Computed values

GaLa (space group No. 15), Pb<sub>Ga</sub> center, 1 out of 14
functional: r2SCAN meta-GGA
density of states N(E) averaged over approximately E<sub>F</sub> ± 0.4 eV: 0.870 states/eV per atom

Cr<sub>2</sub>CuCoO<sub>8</sub> (space group No. 12)
functional: BEEF-vdW
remark: doubtful: it includes the strain energy of another functional's geometry
formation energy per atom: -1.4 eV per atom

NiPt<sub>4</sub>Co (space group No. 123)
functional: r2SCAN meta-GGA
formation energy per atom: -0.1 eV per atom

manganese hexafluorotitanate (space group No. 225)
functional: r2SCAN+rVV10
max. atomic spin moment m<sub>s</sub>: 4.392 μB

VSiSb (space group P4/nmm), (100) surface, 8.8 Å film
functional: HSE06 hybrid DFT
total magnetic moment per atom: 0.3 μB per atom

Cd3HgSeS3 (space group Amm2)
functional: HSE06 hybrid DFT
cell volume per atom: 27 Å³ per atom

cobalt phosphoselenide (space group No. 61)
functional: DFT (PBEsol)
theoretical band gap E<sub>g</sub>: 0.6 eV

Sn<sub>4</sub>Cu<sub>3</sub>AgNi<sub>8</sub> (space group No. 123), As<sub>Sn</sub> center (next to 4 Ag, 2 Cu and 8 Ni), 1 out of 8
functional: N12
remark: doubtful: it includes the strain energy of another functional's geometry
ΔE<sub>sub</sub>: 0.3 eV

Nb6InS8 (space group P3), neutral S-on-Nb antisite (site 1 of 2), 30-atom cell
functional: r2SCAN meta-GGA
average outward breathing displacement of the defect's nearest neighbours: 0.098 Å
maximum host-atom displacement Δr<sub>max</sub>: 0.365 Å

BiAlTe3 (space group P21/m), (010) surface, 12.4 Å film
functional: DFT (PBEsol)
surface formation energy: 0.2 J/m^2

K3ZnH5 (space group I4/mcm)
functional: DFT (PBEsol)
static ε<sub>r</sub>: 8

Sn<sub>4</sub>Co<sub>2</sub>Rh<sub>2</sub>SrBa (space group No. 74)
functional: r2SCAN+rVV10
theoretical band gap E<sub>g</sub>: 0.0 eV

MnCrY<sub>2</sub>O<sub>6</sub> (space group No. 14), (010) facet, 5.6 Å thick
functional: r2SCAN meta-GGA
remark: not the ground state
total magnetic moment per atom: 0.7 μB per atom

HfYBa<sub>2</sub>O<sub>6</sub> (space group No. 225), Mo<sub>Hf</sub> center, 1 out of 4
functional: HSE06 hybrid DFT
density of states N(E) averaged over approximately E<sub>F</sub> ± 0.4 eV: 0.229 states/eV per atom
spin polarization around the Fermi energy: -73.57 %
net magnetic moment of the simulation cell (spin only): 2 μB
max. atomic spin moment m<sub>s</sub>: 0.158 μB

MgC2 (space group P42/mnm), Au substituting for Mg, 6.25% Au
functional: HSE06 hybrid DFT
theoretical ε(lowest unoccupied) − ε(highest occupied): 1.462 eV
net magnetic moment of the simulation cell (spin only): 1 μB
max. atomic spin moment m<sub>s</sub>: 0.396 μB

InBi<sub>2</sub>ScO<sub>6</sub> (space group No. 146), Sn<sub>Bi</sub> center (site 2 of 2), 1 out of 8
functional: DFT-LDA
net magnetic moment of the simulation cell (spin only): 1 μB
max. atomic spin moment m<sub>s</sub>: 0.508 μB

Ni<sub>2</sub>PdCo<sub>3</sub> (space group No. 156), (11-20) facet, 7.6 Å thick
functional: HSE06 hybrid DFT
total magnetic moment per atom: 1.4 μB per atom

delafossite CuScO<sub>2</sub> (space group No. 166), Ge<sub>O</sub> center, 1 out of 14
functional: r2SCAN meta-GGA
average distance from the dopant site to its nearest neighbor: 2.195 Å
ΔV/V (per-atom volumes): 2.084 %

NiPt<sub>5</sub>Co<sub>4</sub> (space group No. 123)
functional: DFT (PBEsol)
remark: without LO-TO splitting
highest phonon wavenumber at q = 0 (without LO–TO splitting): 268 cm⁻¹

Mn2Rh3Si (space group Cmmm), (010) surface, 6.3 Å film
functional: HSE06 hybrid DFT
theoretical band gap E<sub>g</sub>: 0.0 eV

Ni<sub>2</sub>Pt<sub>3</sub>Fe (space group No. 65)
functional: r2SCAN+rVV10
density of states N(E) averaged over approximately E<sub>F</sub> ± 0.4 eV: 0.814 states/eV per atom
spin polarization around the Fermi energy: -58.00 %
max. atomic spin moment m<sub>s</sub>: 3.428 μB

Ti3MoGe8 (space group Pm)
functional: r2SCAN meta-GGA
density of states N(E) averaged over approximately E<sub>F</sub> ± 0.4 eV: 0.464 states/eV per atom
excess enthalpy over a mechanical mixture of Pnma TiGe<sub>2</sub> and Pnma MoGe<sub>2</sub>: 59.74 meV per atom

Ag<sub>2</sub>Sc<sub>6</sub>Cd<sub>3</sub>Mg (space group No. 107)
functional: MACE-MPA-0 (machine-learned potential)
shear sound speed (polycrystalline): 2.410 km s⁻¹
θ<sub>D</sub> from elastic constants: 286.7 K

TaAu<sub>3</sub>SeS<sub>3</sub> (space group No. 160)
functional: HSE06 hybrid DFT
theoretical band gap E<sub>g</sub>: 1.3 eV

Ta3CrSe8 (space group P-6m2), Sb substituting for Ta (site 2 of 2), 1 in 9
functional: rVV10
remark: not the ground state
density of states N(E) averaged over approximately E<sub>F</sub> ± 0.4 eV: 0.604 states/eV per atom
spin polarization around the Fermi energy: 14.47 %
max. atomic spin moment m<sub>s</sub>: 2.377 μB

TaGe2 (space group P3112)
functional: DFT (PBEsol)
unit cell dimension a: 4.944 Å
unit-cell edge length c: 6.738 Å

MgSc3Ni2 (space group P4/mmm), (110) surface, 4.4 Å film
functional: PET-OMat-S (machine-learned potential)
surface formation energy: 1.0 J/m^2

Al<sub>6</sub>PtY<sub>2</sub>Ge<sub>4</sub> (space group No. 166), As<sub>Ge</sub> center (7-fold site), 1 out of 16
functional: r2SCAN meta-GGA
unit cell dimension a: 4.179 Å
unit-cell edge length c: 51.37 Å
mean distance between the dopant and its 7 nearest neighbours: 2.804 Å
ΔV/V (per-atom volumes): -0.044 %

HZO (space group No. 109), Ti<sub>Hf</sub> center, 1 out of 4
functional: MACE-MPA-0 (machine-learned potential)
ΔE<sub>sub</sub>: 1.9 eV

CuYCaTe<sub>3</sub> (space group No. 11)
functional: DFT (PBEsol)
formation energy per atom: -1.2 eV per atom

CuAuY<sub>2</sub>Si<sub>2</sub> (space group No. 187)
functional: r2SCAN meta-GGA
density of states N(E) averaged over approximately E<sub>F</sub> ± 0.4 eV: 0.418 states/eV per atom

indium(I) selenide (space group No. 63), (001) facet, 15.0 Å thick
functional: r2SCAN meta-GGA
mean nearest-neighbour distance: 2.876 Å
film thickness (nucleus to nucleus): 12.69 Å
shortest interatomic contact: 2.820 Å